DFT results

We ran MACE-MPA-0 (machine-learned potential) on TiSc2BaO6 [#155] (at a pressure of 2.5 GPa) and found that its V/N is 13.3 Å³/atom.
When RhRu [#187] is calculated with DFT-PBE, the V/N is 13.9 Å³/atom.